Calculated properties

With DFT-r2SCAN, we obtain for Al8Cu4Yb [I4/mmm] a states at the Fermi level per eV per atom of its element (Yb 5d) of 0.36, a states at the Fermi level per eV per atom of its element (Yb 4f) of 0.49, a states at the Fermi level per eV per atom of its element (Cu 3d) of 0.056 and a states at the Fermi level per eV per atom of its element (Al 3p) of 0.16.
With DFT-HSE06, we obtain for Y2Zn3Sn3 [Pmmm] a calculated band gap of 0.00 eV.
With r2SCAN+rVV10, we obtain for Th2Cs2S5 [Cmce] an energy above hull of 0.0 meV/atom, a cohesive energy of 5.38 eV/atom, a density of 5.67 g/cm³ and a formation energy with spin-orbit coupling of -2.088 eV/atom.
Calculations on Pt2Li3Si [I41/amd] with DFT-r2SCAN yield a states at Fermi level with spin-orbit coupling of 0.27 per eV per atom and a cohesive energy with spin-orbit coupling of 4.00 eV/atom.
Calculations on In3PdCa3Si2 [P-62m] with DFT-r2SCAN yield a mean Bader basin volume (Ca) of 14.1 Å³, a mean Bader basin volume (Pd) of 25.4 Å³, a mean Bader basin volume (In) of 24.7 Å³ and a mean Bader basin volume (Si) of 30.7 Å³.
With DFT-r2SCAN, we obtain for SnAu2Pd2 [Imma] a volume of 17.6 Å³ per atom.
Calculations on Zn2AuAgCa [Imm2] with DFT-r2SCAN yield a colour CIELAB (L*) of 90, a colour CIELAB (a*) of 2, a colour CIELAB (b*) of 3 and a colour CIELAB (C*) of 3.
With DFT-r2SCAN, we obtain for Sn2Al3PtY3 [P-62m] an interband ε2 (3 eV) of 19 and an interband ε2 (5 eV) of 7.6.